Calculated properties

| Compound | System | Method | Remark | Result |
|---|---|---|---|---|
| gaseous NEt2 | name: diethylaminyl radical | binary-encounter-Bethe (BEB) theory on Hartree-Fock orbitals with an ωB97M-V threshold | - | peak total electron-impact ionization cross section 12.5 Å² |
| CH4 adsorbed on Si(100)-(2×1), with one H on each dimer atom | coverage 0.85 per nm², intact | r2SCAN+rVV10 | not checked against measurements | adsorption energy (negative if bound) -0.12 eV |
| atomic O adsorbed on H-covered Ru(0001) (1 ML H in fcc sites) | surface concentration 0.99E14 cm-2 | r2SCAN+rVV10 | at best metastable, as a reacted form is lower in r2SCAN+rVV10; a bond of the surface opens | shortest bond from adsorbate O to surface Ru 1.98 Å |
| amorphous In-Ga-O with In:Ga = 1:5 | O atom (bonded to 3 Ga at 1.82 to 1.97 Å) (the lower in coupling of 2 such), quenched structure 2, no defects | HSE06 on r2SCAN geometries | such values missed their lab check; a learned potential made the glass | quadrupole coupling C_Q of ¹⁷O 5.61 MHz |